According to r2SCAN ΔSCF on r2SCAN+rVV10 geometries, an N atom (in C2H6N; bonded to 2 C, and to C of the surface) of reacted Sn(NMe2)4 (split into C7H21N3Sn (with CH3 from the slab, with no bond to the surface) and C2H6N (on Si)) on α-cristobalite SiO2(101) with 4.9 Si-CH3 per nm² (coverage 0.61 per nm²) (remark: not checked against measurements; other products may be lower) has a core-level N 1s binding-energy shift (relative to N bonded to 2 C and Sn in gaseous Sn(NMe2)4) of 1.47 eV, an initial-state part of the N 1s shift (relative to N bonded to 2 C and Sn in gaseous Sn(NMe2)4) of 1.74 eV and a final-state (screening) part of the N 1s shift (relative to N bonded to 2 C and Sn in gaseous Sn(NMe2)4) of -0.27 eV. At the PBEsol ΔSCF on r2SCAN+rVV10 geometries level, an N atom (in C6H19HfN4; bonded to H, N and Hf; accepting an H bond from N) of the adsorbed product of the step N-Hf(NEtMe)3* + N2H4 → N-Hf(NEtMe)2(NHNH2)* + HNEtMe (earlier: Hf(NEtMe)4 binds at N-H and loses NEtMe as HNEtMe) on β-Si<sub>3</sub>N<sub>4</sub>(0001) (6.0 NH<sub>2</sub>/nm², 6.0 NH/nm²) (θ = 0.67 nm⁻²) (remark: not checked against measurements; the product may have lower forms) shows a core-level N 1s binding-energy shift (relative to N bonded to 2 H and N in gaseous N2H4) of -3.81 eV. At the PBEsol ΔSCF on r2SCAN+rVV10 geometries level, an N atom (bonded to 2 C, and to Hf of the surface) of intact adsorbed pyridine on amorphous HfO2 with 6.7 F per nm² (coverage 0.84 per nm²) (remark: not checked against measurements; one small patch, and a learned potential made the glass; the surface is metastable, as it has a lower form) shows a core-level N 1s binding-energy shift (relative to N bonded to 2 C in gaseous pyridine) of 0.77 eV.